amorphous InGaZnO₄ with a low mass density of 5.24 g cm⁻³, In atom (neighbours O at 2.06, 2.08, 2.09, 2.15 and 2.16 Å; nearest metal Ga at 2.93 Å; 4.96 Å from the defect) at an O vacancy holding one H (charge 0; as H on metal; the missing O was bonded to 1 In, 1 Ga and 1 Zn; nearest metals Ga at 1.9 Å, Zn at 2.3 Å, In at 2.3 Å, Zn at 2.7 Å and In at 3.2 Å) | LAK on r2SCAN geometries (remark: a learned potential made the glass; it may ionize in a larger cell; this form is never the stable one in HSE06) | s-orbital spin population in the atom's PAW sphere 0.001 electrons | p-orbital spin population in the atom's PAW sphere -0.001 electrons | d-orbital spin population in the atom's PAW sphere 0.000 electrons